{"formula": "TiGeO₄", "sg": "F4̄3m", "xc": "r2SCAN", "ρ [g/cm³]": 2.27, "E_hull (compound itself excluded from the hull) [meV per atom]": 119, "cohesive energy [eV per atom]": 5.77}